Relaxed structures from a DFT study of the ligand transfer F* + BBr3 → Br* + BFBr2, which hands Br to the added Al atom (originally bonded to 5 F) on α-AlF3(01-12) with one added AlF3 unit

They can include metastable forms and reference structures, such as a clean host or a free molecule. Learned potentials proposed many of the starting structures, and made any amorphous part.

A slab (Al49BBr3F147), relaxed in r2SCAN+rVV10 with the first 56 atoms held:
200
Lattice="13.872 0 0 0.5614 13.8607 0 0 0 27.5" pbc="T T F"
F 6.68 0.451 6
F 13.616 0.451 6.001
F 3.353 3.916 6
F 10.285 3.914 6.001
F 6.958 7.379 6.001
F 13.898 7.383 6
F 3.633 10.847 6
F 10.57 10.849 6
F 1.965 0.369 7.363
F 8.901 0.369 7.363
F 3.991 1.794 7.396
F 10.927 1.794 7.397
F 5.574 3.834 7.363
F 12.509 3.834 7.362
F 0.663 5.26 7.395
F 7.6 5.259 7.396
F 2.246 7.3 7.363
F 9.181 7.299 7.362
F 4.272 8.725 7.396
F 11.207 8.725 7.395
F 5.854 10.765 7.363
F 12.791 10.765 7.363
F 0.944 12.19 7.396
F 7.88 12.19 7.396
Al 0.153 0.141 7.579
Al 7.089 0.141 7.579
Al 3.762 3.606 7.579
Al 10.697 3.606 7.58
Al 0.434 7.072 7.579
Al 7.37 7.071 7.579
Al 4.042 10.536 7.579
Al 10.978 10.537 7.579
Al 3.605 0.18 7.966
Al 10.541 0.18 7.967
Al 0.277 3.646 7.966
Al 7.214 3.645 7.967
Al 3.886 7.111 7.966
Al 10.822 7.111 7.965
Al 0.559 10.576 7.966
Al 7.494 10.576 7.966
F 6.93 1.913 8.076
F 13.866 1.913 8.076
F 2.002 3.298 8.083
F 8.938 3.297 8.086
F 3.603 5.378 8.076
F 10.539 5.378 8.075
F 5.611 6.763 8.085
F 12.546 6.763 8.082
F 7.211 8.843 8.075
F 14.147 8.843 8.077
F 2.283 10.227 8.084
F 9.219 10.228 8.083
F 3.883 12.308 8.076
F 10.819 12.308 8.077
F 5.891 13.693 8.084
F 12.827 13.693 8.084
F 4.1 3.343 9.442
F 0.809 6.845 9.409
F 7.742 6.811 9.427
F 4.418 10.253 9.419
F 11.347 10.27 9.432
F 8.043 13.732 9.424
F 11.02 3.368 9.466
F 1.083 13.771 9.455
F 3.296 0.618 9.603
F 10.241 0.613 9.616
F 13.861 4.025 9.602
F 6.969 4.074 9.621
F 3.56 7.533 9.612
F 10.508 7.521 9.622
F 7.184 10.999 9.618
F 14.117 10.952 9.625
F 4.566 12.386 10.83
F 5.481 0.594 10.859
F 12.408 0.604 10.933
F 7.65 2.008 10.895
F 4.266 5.469 10.872
F 5.721 7.527 10.867
F 12.65 7.584 10.902
F 7.87 8.95 10.895
F 2.404 10.969 10.891
F 9.341 11.003 10.901
F 11.499 12.409 10.874
F 2.128 4.054 11.004
F 9.08 4.084 11.049
F 11.199 5.486 10.954
F 0.944 8.934 10.968
Al 7.228 0.277 11.142
F 0.695 2.01 11.052
Al 0.53 7.208 11.135
Al 7.466 7.205 11.146
Al 4.156 10.656 11.134
Al 0.29 0.251 11.214
Al 3.897 3.725 11.194
Al 10.823 3.74 11.238
Al 11.093 10.675 11.152
Al 3.762 0.257 11.303
Al 10.69 0.28 11.334
Al 0.382 3.768 11.322
Al 4.007 7.19 11.342
Al 7.348 3.74 11.373
F 13.947 5.535 11.442
Al 10.939 7.221 11.369
Al 0.689 10.662 11.379
Al 7.625 10.677 11.358
F 5.621 3.354 11.526
F 12.53 3.355 11.529
F 3.506 2.003 11.634
F 7.071 5.509 11.617
F 2.249 6.861 11.594
F 9.181 6.898 11.62
F 3.767 8.96 11.613
F 10.677 8.988 11.626
F 12.802 10.341 11.636
F 5.872 10.352 11.621
F 7.382 12.442 11.621
F 14.305 12.4 11.582
F 2.588 13.76 11.588
F 9.502 13.796 11.617
F 10.414 2.022 11.657
F 6.941 0.735 12.901
F 3.811 4.182 12.925
F 14.094 7.497 12.926
F 7.14 7.678 12.883
F 3.845 11.133 12.876
F 10.799 11.167 12.903
F 13.884 0.499 12.97
F 10.747 4.151 13.034
F 4.803 13.744 12.987
F 7.609 3.462 13.102
F 0.505 3.873 13.06
F 4.402 6.928 13.055
F 11.305 6.967 13.094
F 1.065 10.428 13.118
F 8.008 10.409 13.088
F 11.623 13.807 13.061
F 2.209 0.634 14.212
F 4.352 2.037 14.291
F 2.344 7.519 14.333
F 11.228 2.09 14.367
F 7.819 5.614 14.416
F 9.276 7.59 14.424
F 4.515 9.048 14.395
F 11.453 9.093 14.419
F 5.984 11.021 14.44
F 8.152 12.544 14.419
F 2.245 3.359 14.494
Al 7.534 7.343 14.534
Al 4.244 10.78 14.522
F 12.936 11.05 14.488
Al 7.314 0.414 14.557
F 9.087 0.619 14.562
F 5.705 4.077 14.621
Al 0.62 7.317 14.601
Al 11.195 10.824 14.553
F 1.278 12.514 14.59
Al 3.921 0.344 14.717
Al 0.468 0.406 14.723
F 13.911 2.128 14.68
Al 3.973 3.781 14.689
Al 10.892 0.383 14.811
Al 10.928 3.834 14.804
Al 0.558 3.803 14.859
F 12.693 4.198 14.94
Al 4.1 7.278 14.878
Al 11.029 7.335 14.922
Al 7.755 10.787 14.922
F 9.211 3.488 14.956
Al 7.459 3.865 14.956
F 0.926 5.588 14.971
Al 0.836 10.783 14.983
F 5.669 0.053 15.125
F 3.729 5.505 15.078
F 5.904 7.016 15.113
F 12.835 7.031 15.112
F 0.52 8.97 15.15
F 7.423 8.996 15.148
F 2.642 10.462 15.145
F 9.563 10.522 15.121
F 4.124 12.464 15.111
F 12.615 0.071 15.161
F 7.158 2.031 15.19
F 10.68 5.559 15.163
F 11.08 12.497 15.196
F 1.101 0.827 16.384
F 3.509 0.856 16.367
F 3.614 3.272 16.41
F 3.749 7.723 16.444
F 10.638 0.932 16.522
F 10.766 7.801 16.498
F 7.47 11.236 16.498
F 11.061 3.248 16.588
F 1.057 3.391 16.552
F 7.326 4.308 16.552
F 0.522 11.098 16.583
Al 2.309 2.097 17.007
B 10.824 2.096 17.487
Br 9.143 2.305 18.431
Br 12.455 1.774 18.503
Br 2.392 2.016 19.224

A slab (Al49BBr3F147), relaxed in r2SCAN+rVV10 with the first 56 atoms held:
200
Lattice="13.872 0 0 0.5614 13.8607 0 0 0 27.5" pbc="T T F"
F 6.68 0.451 6
F 13.616 0.451 6.001
F 3.353 3.916 6
F 10.285 3.914 6.001
F 6.958 7.379 6.001
F 13.898 7.383 6
F 3.633 10.847 6
F 10.57 10.849 6
F 1.965 0.369 7.363
F 8.901 0.369 7.363
F 3.991 1.794 7.396
F 10.927 1.794 7.397
F 5.574 3.834 7.363
F 12.509 3.834 7.362
F 0.663 5.26 7.395
F 7.6 5.259 7.396
F 2.246 7.3 7.363
F 9.181 7.299 7.362
F 4.272 8.725 7.396
F 11.207 8.725 7.395
F 5.854 10.765 7.363
F 12.791 10.765 7.363
F 0.944 12.19 7.396
F 7.88 12.19 7.396
Al 0.153 0.141 7.579
Al 7.089 0.141 7.579
Al 3.762 3.606 7.579
Al 10.697 3.606 7.58
Al 0.434 7.072 7.579
Al 7.37 7.071 7.579
Al 4.042 10.536 7.579
Al 10.978 10.537 7.579
Al 3.605 0.18 7.966
Al 10.541 0.18 7.967
Al 0.277 3.646 7.966
Al 7.214 3.645 7.967
Al 3.886 7.111 7.966
Al 10.822 7.111 7.965
Al 0.559 10.576 7.966
Al 7.494 10.576 7.966
F 6.93 1.913 8.076
F 13.866 1.913 8.076
F 2.002 3.298 8.083
F 8.938 3.297 8.086
F 3.603 5.378 8.076
F 10.539 5.378 8.075
F 5.611 6.763 8.085
F 12.546 6.763 8.082
F 7.211 8.843 8.075
F 14.147 8.843 8.077
F 2.283 10.227 8.084
F 9.219 10.228 8.083
F 3.883 12.308 8.076
F 10.819 12.308 8.077
F 5.891 13.693 8.084
F 12.827 13.693 8.084
F 4.091 3.345 9.443
F 0.808 6.842 9.409
F 7.74 6.811 9.427
F 4.418 10.253 9.419
F 11.349 10.273 9.43
F 8.044 13.733 9.425
F 11.007 3.371 9.471
F 1.083 13.769 9.454
F 3.299 0.618 9.605
F 10.246 0.608 9.62
F 13.878 4.033 9.601
F 6.987 4.076 9.623
F 3.558 7.531 9.612
F 10.503 7.519 9.619
F 7.182 10.999 9.618
F 14.116 10.953 9.624
F 4.569 12.386 10.832
F 5.484 0.594 10.864
F 12.41 0.599 10.939
F 7.657 2.007 10.903
F 4.263 5.468 10.88
F 5.716 7.527 10.866
F 12.648 7.58 10.893
F 7.867 8.948 10.895
F 2.404 10.968 10.887
F 9.34 11.002 10.896
F 11.503 12.409 10.885
F 0.705 2.006 11.043
F 2.133 4.056 11.03
F 11.195 5.482 10.962
F 0.941 8.932 10.962
Al 7.231 0.276 11.144
F 9.081 4.081 11.095
Al 0.526 7.206 11.134
Al 7.462 7.203 11.145
Al 4.155 10.656 11.134
Al 11.092 10.674 11.148
Al 0.294 0.249 11.213
Al 3.9 3.722 11.2
Al 3.764 0.256 11.306
Al 10.692 0.279 11.344
Al 10.829 3.735 11.251
Al 0.386 3.763 11.322
Al 4.003 7.19 11.343
Al 7.344 3.739 11.378
F 13.947 5.531 11.449
Al 10.936 7.22 11.362
Al 0.689 10.66 11.376
Al 7.624 10.675 11.356
F 5.619 3.341 11.497
F 12.538 3.338 11.501
F 3.504 2.001 11.64
F 7.064 5.508 11.616
F 2.245 6.862 11.596
F 9.177 6.898 11.618
F 3.765 8.96 11.613
F 10.674 8.988 11.618
F 12.801 10.338 11.634
F 5.871 10.351 11.62
F 7.383 12.44 11.623
F 14.308 12.398 11.585
F 2.591 13.755 11.588
F 9.504 13.791 11.62
F 10.416 2.018 11.665
F 6.949 0.732 12.905
F 3.856 4.172 12.941
F 14.088 7.5 12.925
F 7.129 7.67 12.883
F 3.844 11.133 12.877
F 10.792 11.163 12.896
F 13.888 0.503 12.967
F 10.807 4.111 13.048
F 4.805 13.747 12.991
F 7.537 3.471 13.116
F 0.491 3.857 13.06
F 4.395 6.929 13.057
F 11.31 6.979 13.08
F 1.072 10.417 13.112
F 8.002 10.399 13.085
F 11.614 13.839 13.083
F 2.211 0.64 14.213
F 4.357 2.039 14.309
F 2.335 7.522 14.334
F 9.263 7.609 14.398
F 4.509 9.048 14.395
F 11.463 9.088 14.405
F 5.981 11.018 14.446
F 8.155 12.533 14.406
F 11.233 2.084 14.539
F 2.242 3.37 14.489
F 7.807 5.614 14.461
Al 7.525 7.345 14.535
Al 4.241 10.779 14.523
Al 11.195 10.812 14.541
F 12.937 11.044 14.462
Al 7.315 0.4 14.56
F 9.089 0.603 14.6
Al 0.611 7.316 14.6
F 1.288 12.508 14.571
Al 3.921 0.343 14.723
Al 0.467 0.398 14.72
F 13.904 2.12 14.686
Al 3.97 3.781 14.71
F 5.703 4.079 14.733
Al 10.927 3.854 14.843
Al 10.887 0.354 14.853
F 9.21 3.474 14.866
Al 0.552 3.798 14.859
F 12.695 4.21 14.939
Al 4.089 7.28 14.879
Al 11.019 7.35 14.902
Al 7.756 10.78 14.919
Al 7.467 3.851 14.977
F 0.92 5.587 14.968
Al 0.833 10.783 14.971
F 5.669 0.041 15.126
F 12.617 0.034 15.149
F 3.715 5.508 15.081
F 10.648 5.592 15.102
F 5.894 7.018 15.114
F 12.825 7.032 15.113
F 0.513 8.97 15.15
F 2.639 10.46 15.149
F 9.562 10.499 15.108
F 4.121 12.463 15.113
F 7.163 2.011 15.204
F 7.411 8.994 15.156
F 11.075 12.465 15.191
F 1.103 0.808 16.38
F 3.509 0.852 16.375
F 3.588 3.268 16.425
F 3.742 7.725 16.446
F 10.741 7.799 16.481
F 7.486 11.24 16.495
F 10.593 0.746 16.609
F 1.038 3.374 16.552
F 7.448 4.226 16.596
F 0.507 11.113 16.567
Al 2.293 2.081 17.014
Br 10.913 3.532 17.349
F 12.596 1.266 17.609
B 11.288 1.467 17.745
Br 2.334 2.002 19.23
Br 10.428 0.963 19.406

A slab (Al49BrF146), relaxed in r2SCAN+rVV10 with the first 56 atoms held:
196
Lattice="13.872 0 0 0.5614 13.8607 0 0 0 27.5" pbc="T T F"
F 6.68 0.451 6
F 13.616 0.451 6.001
F 3.353 3.916 6
F 10.285 3.914 6.001
F 6.958 7.379 6.001
F 13.898 7.383 6
F 3.633 10.847 6
F 10.57 10.849 6
F 1.965 0.369 7.363
F 8.901 0.369 7.363
F 3.991 1.794 7.396
F 10.927 1.794 7.397
F 5.574 3.834 7.363
F 12.509 3.834 7.362
F 0.663 5.26 7.395
F 7.6 5.259 7.396
F 2.246 7.3 7.363
F 9.181 7.299 7.362
F 4.272 8.725 7.396
F 11.207 8.725 7.395
F 5.854 10.765 7.363
F 12.791 10.765 7.363
F 0.944 12.19 7.396
F 7.88 12.19 7.396
Al 0.153 0.141 7.579
Al 7.089 0.141 7.579
Al 3.762 3.606 7.579
Al 10.697 3.606 7.58
Al 0.434 7.072 7.579
Al 7.37 7.071 7.579
Al 4.042 10.536 7.579
Al 10.978 10.537 7.579
Al 3.605 0.18 7.966
Al 10.541 0.18 7.967
Al 0.277 3.646 7.966
Al 7.214 3.645 7.967
Al 3.886 7.111 7.966
Al 10.822 7.111 7.965
Al 0.559 10.576 7.966
Al 7.494 10.576 7.966
F 6.93 1.913 8.076
F 13.866 1.913 8.076
F 2.002 3.298 8.083
F 8.938 3.297 8.086
F 3.603 5.378 8.076
F 10.539 5.378 8.075
F 5.611 6.763 8.085
F 12.546 6.763 8.082
F 7.211 8.843 8.075
F 14.147 8.843 8.077
F 2.283 10.227 8.084
F 9.219 10.228 8.083
F 3.883 12.308 8.076
F 10.819 12.308 8.077
F 5.891 13.693 8.084
F 12.827 13.693 8.084
F 11.035 3.353 9.427
F 0.812 6.846 9.407
F 7.741 6.805 9.428
F 4.417 10.25 9.419
F 11.349 10.276 9.431
F 8.043 13.734 9.424
F 4.089 3.346 9.457
F 1.082 13.784 9.461
F 3.294 0.619 9.603
F 10.252 0.602 9.625
F 13.89 4.013 9.612
F 6.956 4.062 9.626
F 3.562 7.528 9.613
F 10.498 7.538 9.612
F 14.119 10.95 9.625
F 7.183 10.992 9.619
F 5.478 0.588 10.847
F 4.564 12.383 10.831
F 12.409 0.614 10.94
F 7.655 2.007 10.911
F 4.263 5.462 10.879
F 11.199 5.492 10.895
F 5.721 7.515 10.871
F 12.653 7.59 10.887
F 7.868 8.94 10.902
F 2.404 10.966 10.892
F 9.339 10.999 10.896
F 11.503 12.414 10.894
F 9.075 4.09 10.99
F 0.947 8.934 10.97
Al 7.225 0.272 11.144
F 0.688 2.021 11.098
F 2.124 4.052 11.088
Al 0.53 7.213 11.131
Al 7.467 7.197 11.146
Al 4.156 10.653 11.134
Al 0.285 0.253 11.223
Al 3.907 3.72 11.213
Al 10.813 3.742 11.159
Al 11.094 10.68 11.151
Al 3.762 0.253 11.303
Al 4.005 7.185 11.344
Al 10.94 7.227 11.345
Al 10.692 0.285 11.37
Al 7.359 3.733 11.387
Al 0.371 3.775 11.351
F 13.94 5.541 11.431
Al 0.689 10.663 11.381
Al 7.626 10.671 11.36
F 12.509 3.367 11.505
F 3.515 2.001 11.642
F 10.403 2.045 11.633
F 5.637 3.347 11.552
F 7.079 5.498 11.627
F 2.246 6.858 11.594
F 9.186 6.888 11.611
F 3.768 8.955 11.613
F 10.676 8.987 11.617
F 5.871 10.346 11.618
F 12.803 10.336 11.634
F 7.381 12.436 11.621
F 14.305 12.399 11.579
F 2.587 13.764 11.587
F 9.497 13.798 11.62
F 6.896 0.731 12.89
F 3.855 4.184 12.943
F 10.698 4.205 12.942
F 14.092 7.487 12.928
F 7.135 7.647 12.887
F 3.847 11.126 12.876
F 10.795 11.155 12.894
F 13.888 0.486 12.976
F 4.792 13.742 12.989
F 11.075 0.007 13.089
F 7.687 3.484 13.133
F 0.367 3.932 13.113
F 4.393 6.919 13.058
F 11.32 6.964 13.063
F 1.063 10.422 13.119
F 8.003 10.396 13.088
F 2.199 0.628 14.238
F 4.323 2.035 14.301
F 2.333 7.478 14.344
F 9.063 0.623 14.404
F 11.241 2.166 14.389
F 9.273 7.587 14.365
F 4.506 9.033 14.387
F 11.448 9.095 14.403
F 5.983 10.998 14.441
F 8.136 12.527 14.43
Al 7.325 0.403 14.535
F 2.22 3.429 14.469
F 7.839 5.599 14.507
Al 7.534 7.332 14.54
Al 4.245 10.768 14.521
Al 11.188 10.835 14.549
F 12.938 11.03 14.504
Al 10.923 3.88 14.632
Al 0.607 7.314 14.607
F 1.278 12.503 14.594
Al 3.917 0.332 14.723
Al 0.444 0.391 14.732
F 13.929 2.126 14.671
Al 3.974 3.776 14.702
F 5.725 4.044 14.666
Al 10.847 0.414 14.915
Al 0.533 3.799 14.902
Al 4.098 7.271 14.882
Al 11.017 7.363 14.885
Al 7.756 10.774 14.929
Al 7.487 3.838 15.014
F 0.865 5.585 15.028
Al 0.835 10.78 14.989
F 5.67 0.068 15.12
F 9.296 3.518 15.113
F 12.624 4.122 15.147
F 3.747 5.497 15.1
F 10.695 5.568 15.09
F 5.902 7.004 15.109
F 12.812 7.047 15.104
F 2.644 10.45 15.142
F 9.556 10.494 15.115
F 4.132 12.451 15.112
F 12.612 0.078 15.162
F 7.199 2.018 15.196
F 0.525 8.961 15.157
F 7.427 8.976 15.156
F 11.055 12.475 15.16
F 1.074 0.816 16.405
F 3.502 0.828 16.383
F 3.583 3.247 16.408
F 3.749 7.726 16.445
F 10.505 0.899 16.472
F 10.707 7.772 16.468
F 7.458 11.205 16.507
F 1.047 3.362 16.574
F 7.349 4.218 16.624
F 0.555 11.085 16.597
Al 2.302 2.059 17.022
Br 2.358 1.997 19.239
